First-principles data

formula, space group, case, theory, EA [eV]
MgBe2Se3, "Cc, no. 9", "(010) slab, 11.5 Å thin film", LDA, 3.02
CaHSBr, "P63mc, no. 186", "(11-20) slab, 6.5 Å thin film", PBEsol, 2.08